DFT results

| Formula | Symmetry | Theory | Result |
|---|---|---|---|
| orthorhombic Ti3Rh | Immm | r2SCAN meta-GGA | permittivity at 633 nm (ε1) -6.4; permittivity at 633 nm (ε2) 27 |
| Nb8Ni2PdSb4 | I-42m | r2SCAN meta-GGA | plasma frequency 2.31 eV; rms Fermi velocity 2.34 ×10⁵ m/s; resistivity times mean free path 23.0 ×10⁻¹⁶ Ω m²; lowest plasma frequency 1.83 eV; highest plasma frequency 3.07 eV; resistivity times mean free path along best axis 13.8 ×10⁻¹⁶ Ω m² |
| hexagonal SrPtSn | P-62m | r2SCAN meta-GGA | states at Fermi level with spin-orbit coupling 0.44 per eV per atom |
| Ti8GeBi2 | C2/m | r2SCAN meta-GGA | states at the Fermi level 0.65 per eV per atom |
| 2H-AgNiO2 | P63/mmc | r2SCAN+U | reflectance (450 nm) 16 %; reflectance (550 nm) 18 %; reflectance (633 nm) 27 %; reflectance (650 nm) 26 % |
| monoclinic Sr2LaPaAs4 | P2/m | r2SCAN+rVV10 | hole mass (at 15° from [101]) 0.25 m_e; hole mass (along b) 0.72 m_e; hole mass (at 15° from [10−1]) 1.4 m_e |
| rhombohedral K4MnSc3Te8 | R-3m | r2SCAN+rVV10 | spin polarisation of current 86 % |
| hexagonal Nd2Mn3Cu9As7 | P-6 | r2SCAN meta-GGA | resistivity times mean free path along worst axis 209 ×10⁻¹⁶ Ω m²; spin polarisation of current -1 % |
| monoclinic AcSbBr6 | C2/m | r2SCAN+rVV10 shifted to the HSE06 gap | onset of direct absorption at 1 per μm 3.30 eV; calculated onset above band gap 0.06 eV; onset of direct absorption at 10 per μm 3.38 eV; direct absorption at 589 nm 0.00 per μm; efficiency of an ideal solar cell 0.5 μm thick by direct absorption 2.2 % |
| orthorhombic K2Na3InO4 | Pnnm | r2SCAN meta-GGA | mean Bader basin volume (K) 20.5 Å³; mean Bader basin volume (Na) 8.8 Å³; mean Bader basin volume (In) 16.2 Å³; mean Bader basin volume (O) 20.3 Å³ |
| La5As2O10Br | C2/m | r2SCAN meta-GGA | mean Bader basin volume (La) 19.1 Å³; mean Bader basin volume (As) 15.4 Å³; mean Bader basin volume (O) 14.7 Å³; mean Bader basin volume (Br) 33.2 Å³ |
| Pd4Si | Cmmm | r2SCAN meta-GGA | mean Bader basin volume (Pd) 16.6 Å³; mean Bader basin volume (Si) 9.4 Å³ |